Simulation summary

## tetragonal RbMnCl<sub>2</sub>Br in I4/mcm, no. 140, neutral bromine on the manganese site (BrMn), 40-site supercell, all Δμ = 0 relative to the elemental phases
HSE06 results
remark: doubtful: it includes the strain energy of another functional's geometry
formation energy: 6.7 eV

## tetragonal potassium tetrafluoridobromate(III) (KBrF<sub>4</sub>) in I4/mcm, no. 140, sodium replacing potassium (NaK), 1 in every 4 substituted
WC results
remark: doubtful: it includes the strain energy of another functional's geometry
substitution energy: 0.6 eV